crystal & symmetry & case & method & remark & ionization energy [eV] \\
\hline
VCsN₂(111) surface & Fd3̄m & - & r2SCAN & - & 2.46 \\
TiAlYO₅(100) surface & C2/c & - & r2SCAN & - & 6.52 \\
KCd4P3 & R-3m & (10-14) surface & r2SCAN+rVV10 & - & 3.85 \\
Ni₂SiO₄ olivine(100) surface & - & - & r2SCAN+U & - & 5.63 \\
Co₂CaSiO₆(101̄) surface & C2/m & ISPIN = 1 & r2SCAN+rVV10 & - & 4.83 \\
Ca3(BO3)2 & R-3c & (0001) surface & r2SCAN & - & 5.45 \\
CuPrRaS₃(013) surface & Pnma & - & r2SCAN+rVV10 & 4f levels left out & 4.37 \\
Na₃BO₃(0001) surface & P6₃/m & - & r2SCAN & - & 4.80 \\
spinel Mg₂GeO₄(100) surface & - & - & r2SCAN & - & 7.69 \\
NaGeVO₅(100) surface & P2₁/c & - & r2SCAN+rVV10 & - & 8.03 \\
K3WN3 & C2/m & (11-1) surface & r2SCAN & - & 2.43 \\
Tl2PdAs4Se8 & P-1 & (001) surface & r2SCAN+rVV10 & - & 5.25 \\